| compound | symmetry | case | theory | remark | result |
|---|---|---|---|---|---|
| β-Ga₂O₃ | - | Fe diffusing interstitially, path: the lowest for long-range travel along one line, charge +3 | hybrid DFT (HSE06) | a rival form or path lies close; not checked against measurements | migration volume (positive if pressure raises the barrier) -1.4 Å³ |
| InP | - | Li diffusing interstitially, path: the lowest for long-range travel, charge +1 | DFT (r2SCAN) | this method missed its lab check | migration volume (positive if pressure raises the barrier) 1.3 Å³; slope of the migration barrier with tensile biaxial strain in the (001) plane -5 meV/%; slope of the migration barrier with tensile strain under uniaxial stress along [110] (minimum over orientations) -9 meV/%; slope of the migration barrier with tensile strain under uniaxial stress along [110] (maximum over orientations) 4 meV/% |
| HfO₄Zr | Pc | Ti diffusing interstitially, an ordered alloy, path: the lowest for long-range travel along one line, charge +2 | hybrid DFT (HSE06) | depends on the cell's size; a change of spin could lower the barrier; a rival form or path lies close; not checked against measurements | migration volume (positive if pressure raises the barrier) 3.6 Å³ |
| zircon (O₄SiZr) | - | As diffusing interstitially, path: the lowest for long-range travel along one line, charge -1 | hybrid DFT (HSE06) | a rival form or path lies close; not checked against measurements | migration volume (positive if pressure raises the barrier) 2.7 Å³; slope of the migration barrier with tensile biaxial strain in the (001) plane -88 meV/%; slope of the migration barrier with tensile strain under uniaxial stress along [100] -42 meV/% |